Calculated properties

formula  space group  case  functional  remark  result
Ga₂B₂AsSb₃  R3m, #160  -  HSE06  -  theoretical VBM–CBM gap 0.45 eV
BaCoIn3  Pm-3m  -  PBEsol  doubtful  average DOS within approximately ±0.2 eV of the Fermi level 0.551 states/eV per atom
Ta3W6NbMo2  Immm  -  PET-OMat-S (machine-learned potential)  -  shear sound speed (polycrystalline) 2.434 km/s; Debye temperature from elastic constants 318.1 K
FeRu₃Ga₁₂  Amm2, #38  (001) plane strained biaxially by +3.6%, remaining dimensions unchanged  evGW0@r2SCAN  -  theoretical direct band gap 0.456 eV
InAlSb2  P-4m2  +0.8% biaxial strain in the (001) plane  DD-RSH-CAM  doubtful: the k-mesh, or the interpolation on it, may be too coarse  theoretical direct band gap 1.029 eV
MgBeZn₂Te₄  R3m, #160  -2.4% biaxial strain parallel to (101̄0)  HSE06  -  atomic volume 27.6 Å³/atom
FeGa  Pm3̄m, #221  -  r2SCAN+SOC  -  average DOS within approximately ±0.2 eV of the Fermi level 0.999 states/eV per atom; largest atomic spin magnetic moment 2.424 μB; maximum magnitude of the site-projected orbital moment 0.079 μB
HfIr₂In  Fm3̄m, #225  -  r2SCAN+rVV10  -  formation energy from the elements -0.70 eV/atom
Zn3TiRh4  P4/mmm  -  BEEF-vdW  -  formation energy from the elements -0.61 eV/atom
TiPdZn₂  F4̄3m, #216  -  HSE06  doubtful: it includes the strain energy of another functional's geometry  formation energy from the elements -0.45 eV/atom
Mg₂Cu₃As  R3̄m, #166  -  HISS  -  average DOS within approximately ±0.2 eV of the Fermi level 0.241 states/eV per atom
KSrRhF₆  P312, #149  -  r2SCAN  -  wavenumber of the lowest-lying optical phonon at the Brillouin zone centre (negative if imaginary) -59.23 cm⁻¹; orientationally averaged electronic relative permittivity εr,∞ 2.281; directionally averaged long-wavelength refractive index 1.510; birefringence (ne − no) -0.017